Calculated properties

Q: What does r2SCAN+rVV10 give for one Ar atom in non-crystalline HfAl2O5 (at one cell's bottleneck, in a ring of 4 Al, 2 Hf and 6 O atoms, centred 1.37 Å from the nearest atom of the undisturbed glass, closest contact Ar to Al 2.30 Å, at the transition state) (remark: a learned potential made the glass; bonds of the glass change; the top is approximate, as no saddle converged)?
A: The harmonic wavenumber of the guest with the glass held still (highest mode) is 350 cm-1 and the harmonic wavenumber of the guest with the glass held still (2nd highest mode) is 230 cm-1.

Q: What does r2SCAN+rVV10 give for one H2 molecule in non-crystalline Y2O3 (static geometry at the minimum-energy site of one simulation cell, centre 1.78 Å from the closest atom of the guest-free glass, closest contact H···O = 1.99 Å) (remark: a learned potential made the glass; bonds of the glass change; for the intact gas, which may also react with the glass; counted from a lower form of the glass)?
A: The harmonic wavenumber of the guest with the glass held still (highest mode) is 3970 cm-1, the harmonic wavenumber of the guest with the glass held still (2nd highest mode) is 870 cm-1, the harmonic wavenumber of the guest with the glass held still (3rd highest mode) is 730 cm-1, the harmonic wavenumber of the guest with the glass held still (4th highest mode) is 570 cm-1, the harmonic wavenumber of the guest with the glass held still (5th highest mode) is 440 cm-1 and the harmonic wavenumber of the guest with the glass held still (6th highest mode) is 360 cm-1.